According to hybrid DFT (HSE06), an extra oxygen atom in an interstitial position near the SiO2/SiC(11-20) boundary (4H polytype) (amorphous SiO2 layer, 0.0 Å away from interface 1, bonded to 3 silicon atom(s) when the charge is +2 and 2 when it is -2) (remark: one site in one model; a metastable level; includes a wider rearrangement of the stack; the defect moves or rebonds away from this site; its depth differs with its charge; this method missed its lab check) has a vertical level above valence band of 4H-SiC (charge +2 to +1) of 2.12 eV, a relaxation energy after the vertical transition (charge +2 to +1) of 0.76 eV, a vertical level above valence band of 4H-SiC (charge +1 to +2) of 0.49 eV, a relaxation energy after the vertical transition (charge +1 to +2) of 0.86 eV and a mass-weighted displacement ΔQ between the charge states (+2/+1) of 1.4 amu^½ Å.